Simulation summary

Compound & Case & Functional & Remark & VBM depth below vacuum [eV] \\
\hline
TiHf2S6 & freestanding sheet & TPSS & - & 6.2 \\
GaInSe2 & freestanding sheet, fixed InGaS2 cell & HSE03 & doubtful & 5.7 \\
MnCdCl4 & freestanding sheet, in-plane uniaxial ε = +2%, ⊥ shortest lattice translation & PBEsol & - & 6.2 \\
MoSe2 & sheet, -0.5% biaxial strain in its plane & revPBE & - & 5.3 \\
SnBiSbS4 & sheet & PBEsol & doubtful & 5.8 \\
Mo2W2S5Se3 & freestanding sheet, in-plane uniaxial ε = +2.4%, ⊥ shortest lattice translation & MS2 & doubtful & 5.4 \\
MgSnO2 & freestanding sheet, fixed SnCdO2 cell & HSE06@PBE & doubtful & 4.9 \\
AgBP2S6 & sheet, +1.5% biaxial strain in its plane & PBEsol & - & 5.8 \\
thallium(I) iodide (TlI) & freestanding sheet & r2SCAN & - & 5.5 \\
MoSeTe & freestanding sheet & LDA & doubtful & 5.0 \\
GeBiSbTe4 & freestanding sheet, biaxial strain ε∥ = +2.4% & LDA & doubtful & 5.6 \\
Mo2S3Se & freestanding sheet, biaxial strain ε∥ = +1.2% & r2SCAN & doubtful & 6.1 \\
ScGeSbTe4 & freestanding sheet & PBEsol & doubtful & 4.8 \\
GaIn5Se6 & freestanding sheet, biaxial strain ε∥ = +1% & PBE+rVV10L & doubtful & 5.9 \\
tungsten telluride (WTe2) & freestanding sheet & r2SCAN & - & 4.8 \\
LiScCl4 & sheet & PBE & - & 7.9 \\
Sn3CaO4 & freestanding sheet & PBE & doubtful & 5.1 \\
BiAgCl4 & freestanding sheet & PBE & - & 6.2 \\
MoSTe & freestanding sheet & LDA & doubtful & 4.5 \\
Sn2HfS4Se2 & freestanding sheet & WC & doubtful & 6.4 \\
ZrSnS4 & sheet & PBE & - & 6.5 \\
Sn2Si4As3P3 & freestanding sheet & LDA & - & 5.5 \\
SnSSe & freestanding sheet & r2SCAN & doubtful & 6.7 \\
hafnium triselenide (HfSe3) & freestanding sheet & WC & - & 5.3 \\
Sn2SeS3 & freestanding sheet & HSE06@PBE & - & 7.0 \\
SbGaSe2Te & sheet, +1% biaxial strain in its plane & LDA & doubtful & 4.7 \\
tungsten disulphide (WS2) & freestanding sheet, biaxial strain ε∥ = +1% & r2SCAN & - & 5.8 \\
W2S3Se & freestanding sheet & PBE & doubtful & 5.8 \\
ZrTe2I2 & freestanding sheet & PBEsol & - & 5.3 \\
molybdenum disulphide (MoS2) & freestanding sheet & HSE06@PBE & - & 6.1 \\
hafnia (HfO2) & freestanding sheet, fixed PtO2 cell & PBE & - & 8.2 \\
BiSbSe3 & freestanding sheet & PBE+D3(BJ) & doubtful & 5.7 \\